Computed values

| formula | symmetry | case | functional | remark | result |
|---|---|---|---|---|---|
| Cu1 Ni2 | I41/amd, tetragonal | - | r2SCAN | - | total magnetic moment per atom 0.38 μB per atom |
| C1 Cl1 La2 N3 | Cmmm, orthorhombic | S_Cl defect, site fraction 1/4 | N12 | doubtful | total magnetization of the cell 0.333 μ_B; maximum atom-resolved spin moment 0.063 μ_B |
| Cu8 Mg3 Y1 | Cm, monoclinic | Mn_Cu defect (site 1 of 4), site fraction 1/24 | r2SCAN | - | energy of substitution 0.47 eV |
| Al1 Mn1 Si1 | I4mm, tetragonal | (110) surface, thickness t = 4.2 Å | r2SCAN | - | maximum atom-resolved spin moment 2.257 μ_B |
| Cs3 K2 Rb1 Sb2 | P3m1, trigonal | - | r2SCAN | - | cell length a 6.234 Å; c 11.89 Å |
| Si2 Ta2 Ti1 | P4/mbm, tetragonal | - | HSE06 | - | calculated band gap E_g 0.00 eV |
| InSbSe3 | - | neutral Sb vacancy in a sheet, 20-atom cell, from the pure elements | HSE06 | doubtful: it includes the strain energy of another functional's geometry | defect formation energy 2.36 eV |
| Ba1 La2 Se3 | P-3m1, trigonal | V_Se^{0} defect (next to 3 Ba and 3 La), relative to the pure elements, supercell of 24 atoms | WC | doubtful: it includes the strain energy of another functional's geometry | defect formation energy 5.09 eV |
| Mg2PtSn | P63/mmc | (0001) surface, 16.9 Å film | r2SCAN | - | work function φ 2.61 eV |
| Ge2 W1 Zr2 | P4/mbm, tetragonal | (100) surface, thickness t = 6.8 Å | HSE06 | - | work function φ 4.01 eV |
| HfTaMn2 | P4/mmm | (110) surface, 4.3 Å film | LDA | - | total magnetic moment per atom 0.64 μB per atom |
| As3 Ge1 V12 | Fm-3, cubic | - | r2SCAN | - | atomic volume 13.1 Å³ per atom |